Computed values

At the optB88-vdW level, MgInAlSe3S (space group P1, triclinic) (remark: doubtful: it includes the strain energy of another functional's geometry) shows a formation energy of -0.99 eV per atom.
According to r2SCAN-L, Ta2VN3 (space group P-62c) has a volume of 10.8 A^3/atom.
According to LDA (VWN), YZn2Ga2 (space group I4/mmm, tetragonal) (pressurized to 1.5 GPa) has a density of states within about 0.2 eV of the Fermi energy of 0.255 states/eV per atom.
At the DFT (LDA) level, FeIr2Rh (space group I-4m2, tetragonal) (remark: doubtful) shows a formation energy of -0.05 eV per atom.
According to rigid-ion Morse (force field), MgZnO2 (space group P-6m2, hexagonal) (+3% (10-10) biaxial strain, out-of-plane dimension fixed) has a strain energy of 17.82 meV/atom and a mean in-plane normal stress in the tension-positive convention of 8.014 GPa.
At the DFT (r2SCAN) level, Ca4N2Se (space group Cmcm, orthorhombic) shows an electron effective mass m* of 0.41 m0.
At the hybrid DFT (HSE06) level, AgAu2TeSe3I (space group Cm, monoclinic) (+3% strain along [001], no Poisson relaxation) shows a calculated direct band gap of 1.402 eV.
According to BEEF-vdW, Sr2SeH2 (space group P-3m1, trigonal) has a bulk elastic modulus of 35 GPa.
According to DFT (LDA), B4PAsSb2 (space group I-42m, tetragonal) (+3% (001) biaxial strain) has a volume of 15.5 A^3/atom.
At the PET-OMAD-S (machine-learned potential) level, BaSrCdAs2 (space group Cmc21) shows a min. optical phonon freq. at Γ (imag. as negative) of 60.73 1/cm.
At the hybrid DFT (HSE06) level, Mg4RhPd2Au (space group R-3m, rhombohedral) (+2% strain along [0001], no Poisson relaxation) shows a calculated bandgap energy of 0.00 eV.
At the hybrid DFT (HSE06) level, Mg2SiO4 (magnesium orthosilicate) (space group P-3m1, trigonal) (+3% (0001) biaxial strain) shows a calculated bandgap energy of 6.33 eV. Experimentally, unstrained Mg2SiO4 (forsterite, Pnma) has a band gap of 8.8 eV (298 K, approximate value).
According to DFT-PBEsol, Na2SnMg2Te4 (space group C2/m, monoclinic) has a calculated bandgap energy of 0.59 eV.
According to SevenNet-0 (machine-learned potential), BeZn3S4 (space group Amm2, orthorhombic) has an isotropic shear modulus μ (Hill approximation) of 34.13 GPa, a Young's modulus E in the Hill approximation of 88.91 GPa, a νH of 0.302, a longitudinal acoustic velocity (polycrystalline average) of 5.715 km s⁻¹, an isotropic aggregate VS of 3.041 km s⁻¹ and a Debye temperature from elastic constants of 380.8 K.
At the DFT-PBEsol level, Au2NiIn (space group I-4m2, tetragonal) shows a volume of 16.1 A^3/atom.
At the hybrid DFT (HSE06) level, Zn5Cu4 (space group I4/mmm, tetragonal) (pressurized to 16 GPa) (remark: without LO-TO splitting) shows a top zone-centre optical mode of 237 1/cm.
At the SCAN level, FeCo2PdN (space group P4/mmm) (+3.38% shear strain between [110] and [001]) shows a total magnetic moment per atom of 1.33 μB/atom.
At the rVV10 level, ThOHBr (space group R-3m, rhombohedral) shows a min. optical phonon freq. at Γ (imag. as negative) of 56.21 1/cm.
At the hybrid DFT (HSE06) level, AlBN2 (space group P-4m2, tetragonal) (+0.75% (110) biaxial strain) shows a calculated direct band gap of 4.444 eV.
At the hybrid DFT (HSE06) level, ZrAlC (space group P4/nmm) (remark: doubtful: it includes the strain energy of another functional's geometry) shows a formation energy of -0.63 eV per atom.
According to hybrid DFT (HSE06), Cs2SrCdBr6 (space group Fm-3m, cubic) has a calculated bandgap energy of 4.26 eV.
At the mBJ level, Al5AsSb4 (space group I-4, tetragonal) shows an orientationally averaged effective hole mass (harmonic average) of 0.246 m0.
At the DFT (r2SCAN) level, La2Cu3Ge (space group Pmm2, orthorhombic) shows a room-temperature resistivity of 53.2 μΩ cm.
At the PET-OMAD-S (machine-learned potential) level, LaPdBi (space group F-43m, cubic) shows an isotropic shear modulus μ (Hill approximation) of 31.82 GPa, a Young's modulus E in the Hill approximation of 82.03 GPa, an elastic constant C11 of 121.7 GPa, an elastic constant C12 of 36.37 GPa, an elastic constant C44 of 26.10 GPa and a νH of 0.289. In experiments on it, the Young's modulus is 83 GPa (half-Heusler, polycrystal, spark plasma sintered, PEM).